When a (001) film of Nb2VC2 (about 11 Å thick (on the ordered crystal's own axes), with W for the outermost V) is calculated with HSE, the calculated energy band gap is 0.00 eV.
When VRu3Te6 [R-3] is calculated with HSE (remark: doubtful: the cell and its end members may not have kept one structure), the ΔH_mix relative to Ru2Te3 (R-3) and V2Te3 (R-3) is 23.02 meV/atom.
We ran HISS on a Ba2Ag2AsSb(11-20) slab [P-6m2] (slab thickness = 7.0 Å) (remark: doubtful: it includes the strain energy of another functional's geometry) and found that its specific surface energy is 0.76 J/m2.
When a Cs2In2As2O(110) slab [C2/m] (slab thickness = 12.1 Å) is calculated with HSE12, the calculated energy band gap is 1.80 eV.
We ran r²SCAN on a slab model of the (101) surface of TiHg (t ≈ 14 Å, outermost Hg atoms replaced with Ag) (remark: doubtful) and found that its work function φ is 4.15 eV.
When the (100) surface of V5Al3 [I-4m2] (9.2 Å film) is calculated with r²SCAN, the average DOS within approximately ±0.2 eV of the Fermi level is 0.832 states/eV per atom.
When a FeCoPt2(100) slab [I4/mmm] (slab thickness = 5.7 Å) is calculated with GGA-PBEsol, the specific surface energy is 2.62 J/m2.
When Rh substituting for Pb (6-fold site) in Pb3O4 [P42/mbc] (1 in 12) is calculated with DD-r²SCANH (remark: doubtful: the result may have an error that comes from the set-up or the analysis), the calculated width of the largest electronic gap close to E_F is 1.290 eV and the calculated energy separation between the highest filled and lowest empty states is 1.290 eV. Measurements on undoped Pb3O4 (P42/mbc) find a band gap of 2.1 eV (diffuse reflectance spectroscopy).
We ran HSE on the (110) surface of GaAl2P3 [C2221] (5.2 Å film) and found that its CBM depth below vacuum is 3.86 eV.
We ran GGA-PBEsol on a neutral Nb vacancy in Ti3Nb2 [I4/mmm] (25-atom cell) and found that its average DOS within approximately ±0.4 eV of the Fermi level is 1.335 states/eV per atom.
When a neutral O_i center in Hf2WIrO8 [Cmmm] (cell size N_atoms = 24) is calculated with r²SCAN, the largest displacement magnitude among host-lattice atoms is 1.214 angstrom.
When a neutral Pd_Ge center in PdGeTe [P213] (cell size N_atoms = 24) is calculated with HSE, the average DOS within approximately ±0.4 eV of the Fermi level is 0.298 states/eV per atom.
When a Te_S center (site 2 of 4) in a sheet of TaMo3S4Se4 (substitution level 1/12) is calculated with DFT-LDA (remark: doubtful: it includes the strain energy of another functional's geometry), the substitution energy is 1.33 eV.
We ran HISS on a Nb4SbSe8(001) slab [F-43m] (slab thickness = 5.3 Å) and found that its average DOS within approximately ±0.2 eV of the Fermi level is 0.280 states/eV per atom.
When an In_Ga center (site 1 of 3) in Ga3Al3AsSb5 [Pm] (substitution level 1/6) is calculated with r²SCAN, the substitution energy is 0.03 eV.
We ran r²SCAN+rVV10 on a SrNiSi2(11-20) slab [R3m] (slab thickness = 9.7 Å) and found that its specific surface energy is 1.07 J/m2.
When a neutral Vac_O center (site 2 of 4) in Hf2TiSiO8 [Cmm2] (24-atom cell, chemical potentials of the pure elements) is calculated with r²SCAN (remark: doubtful: a missing or small moment may come from starting with too little spin, or none), the E_f is 6.34 eV.
When a 2D form of WReSe4 [Pmmn] (1-layer) is calculated with HSE06+D3(BJ), the calculated energy band gap is 0.00 eV.
We ran HSE on a W2GeSi3(010) slab [P21/m] (slab thickness = 9.1 Å) and found that its work function φ is 4.37 eV.
When a Pd_Ni center (site 3 of 3) in CoNi4O8 [C2/m] (substitution level 1/8) is calculated with GGA-PBEsol (remark: doubtful: the cell isn't fully relaxed), the average DOS within approximately ±0.4 eV of the Fermi level is 0.570 states/eV per atom, the spin polarisation near the Fermi level is -23.96 %, the net μ_spin per cell is 1.465 μ_B and the largest local magnetic moment (spin contribution) is 1.159 μ_B.
When a 2D form of AsP [R-3m] (3-layer) is calculated with r²SCAN+D3(BJ), the average DOS within approximately ±0.2 eV of the Fermi level is 0.113 states/eV per atom.
We ran HSE on a slab model of the (001) surface of WAl (~12 Å slab cut parallel to {100} of the cubic parent structure, with Cu occupying the outermost Al sites) and found that its work function φ is 4.74 eV.
When a Tl2Se3(010) slab [C2/c] (slab thickness = 6.3 Å) is calculated with WC, the VBM depth below vacuum is 4.50 eV.
We ran PET-OMAD-S (machine-learned potential) on Mg5LaY2 [I4/mmm] (remark: without LO-TO splitting) and found that its highest-frequency Γ mode without LO–TO splitting is 218 cm-1.
When the (010) surface of MgCdSSe [Pmc21] (7.2 Å film) is calculated with PBEsol+D3 (remark: doubtful: it includes the strain energy of another functional's geometry), the specific surface energy is 0.55 J/m2.
When a La3Pt2NiZnSn2(010) slab [Amm2] (slab thickness = 6.5 Å) is calculated with r²SCAN+rVV10, the specific surface energy is 1.23 J/m2.
We ran r²SCAN+rVV10 on Zn substituting for Mg (4-fold site) in Mg9Si5 [P63/m] (1 in 18) and found that its average DOS within approximately ±0.4 eV of the Fermi level is 0.071 states/eV per atom.
We ran DFT-LDA on KTlTe2 [I4/mcm] and found that its atomic volume is 31.5 Å^3/atom.
When an YZrN2(110) slab [P4/mmm] (slab thickness = 9.4 Å) is calculated with GGA-PBEsol, the average DOS within approximately ±0.2 eV of the Fermi level is 0.175 states/eV per atom.
We ran r²SCAN on a S_P center (site 1 of 4) in Ga2PAs [Pm] (substitution level 1/8) (remark: doubtful) and found that its substitution energy is 0.65 eV.
We ran vdW-DF2 on a Sc_Ba center (6-fold site) in palmierite-type Ba3P2O8 (with 8.33% scandium) (remark: doubtful: the cells may differ in a second way, such as a distortion that only some of them made, so their differences needn't come from the stated change) and found that its largest local magnetic moment (spin contribution) is 0.793 μ_B.
When Sn substituting for Hf in Ca3Hf2TaN6 [C2/m] (1 in 6) is calculated with OFR2, the average DOS within approximately ±0.4 eV of the Fermi level is 0.171 states/eV per atom.